Computed values

At the r²SCAN-D4//ωB97X-D3(BJ) level, gaseous TiCl4(AsH3) (name: (arsine)tetrachlorotitanium) (remark: not checked against measurements) shows an adiabatic EA with the anion optimized to a complex of weakly interacting fragments of 2.55 eV and a vertical detachment energy (VDE) of the anion as a loosely bound fragment complex of 2.87 eV. According to B2GP-PLYP-D3(BJ)//ωB97X-D3(BJ), gaseous Hf(NMe2)3(O2CH) (name: tris(dimethylamido)(formato)hafnium) (remark: not checked against measurements; the ion is at best metastable) has an EA (adiabatic) of -0.20 eV and a vertical electron detachment energy of the anion of 1.45 eV.